DFT results

Compound, Space group, Case, Theory, Remark, Result
KGeSb, P63mc, -, DFT-LDA, doubtful: the gap is so narrow that the bands may be inverted, hole mass (harmonic mean over directions) 0.206 m_e
Sn4TeSeS6, C2, 2 + 2 superlattice, r2SCAN meta-GGA, doubtful, hole mass (harmonic mean over directions) 2.330 m_e
Sr2SeS, P4/mmm, 1 + 1 superlattice, DFT-LDA, -, hole mass (harmonic mean over directions) 0.418 m_e
Sn2GeSiO8, Cmmm, -, r2SCAN meta-GGA, -, hole mass (harmonic mean over directions) 1.396 m_e
A-type Y2O3, P-3m1, -, mBJ, -, hole mass (harmonic mean over directions) 1.196 m_e
BaCdAsF, P4/nmm, -, DFT (PBE), -, hole mass (harmonic mean over directions) 0.373 m_e
ZnCdC2O6, R-3, 1 + 1 superlattice, DFT (PBE), -, hole mass (harmonic mean over directions) 1.742 m_e
layered hexagonal scandium mononitride, -, -, r2SCAN meta-GGA, -, hole mass (harmonic mean over directions) 0.349 m_e
LiBiSn2O6, R3, -, r2SCAN meta-GGA, -, hole mass (harmonic mean over directions) 1.698 m_e
FeSeS, P2/m, 1 + 1 superlattice, PBE+U, -, hole mass (harmonic mean over directions) 0.522 m_e
La2Br3Cl3, P-3, 2 + 2 superlattice, r2SCAN meta-GGA, doubtful, hole mass (harmonic mean over directions) 2.244 m_e
Pb3CdSe2S2, R3m, 2 + 2 superlattice, LDA (VWN), -, hole mass (harmonic mean over directions) 0.246 m_e
Cs2AgAuO2, C2/m, 1 + 1 superlattice, DFT (PBE), doubtful, hole mass (harmonic mean over directions) 0.632 m_e
Al2SbAs, P-4m2, 1 + 1 superlattice, DFT-LDA, -, hole mass (harmonic mean over directions) 0.199 m_e; shear modulus (Hill average) 36.78 GPa; Young's modulus (Hill average) 92.61 GPa
InAlO3, Cm, -, DFT (PBEsol), doubtful, hole mass (harmonic mean over directions) 3.864 m_e
ScInGa2O6, P-3m1, 1 + 1 superlattice, DFT-LDA, -, hole mass (harmonic mean over directions) 2.232 m_e
AlGaPAs, P-4m2, 4 + 4 superlattice, GLLB-SC, -, hole mass (harmonic mean over directions) 0.293 m_e
ScTlS2, R-3m, -, DFT (PBE), -, hole mass (harmonic mean over directions) 0.331 m_e
InGaAl2P4, Pm, 1 + 1 superlattice, DFT-LDA, -, hole mass (harmonic mean over directions) 0.343 m_e
SnGeSi4, I-4m2, 1 + 1 superlattice, rSCAN, -, hole mass (harmonic mean over directions) 0.164 m_e; shear modulus (Hill average) 55.94 GPa; Young's modulus (Hill average) 136.3 GPa; highest zone-centre vibration of the computed cell 464.8 cm⁻¹; Poisson's ratio (Hill average) 0.218; Vickers hardness (empirical estimate) 8.448 GPa
Ba2ZrTiO6, P4/mmm, 2 + 2 superlattice, DFT (PBEsol), doubtful, hole mass (harmonic mean over directions) 1.748 m_e
BaSrTi2O6, Pmma, 2 + 2 superlattice, revPBE, doubtful, hole mass (harmonic mean over directions) 1.161 m_e
Mg3Zn3SSe5, Cm, 1 + 1 superlattice, r2SCAN meta-GGA, -, hole mass (harmonic mean over directions) 0.420 m_e
yttrium tantalate, I-4m2, -, DFT (PBEsol), -, hole mass (harmonic mean over directions) 2.779 m_e
CuGaSeS, I212121, 3 + 3 superlattice, BLYP, -, hole mass (harmonic mean over directions) 0.187 m_e
tungsten sulfoselenide, P-6m2, 2 + 2 superlattice, GLLB-SC, -, hole mass (harmonic mean over directions) 0.730 m_e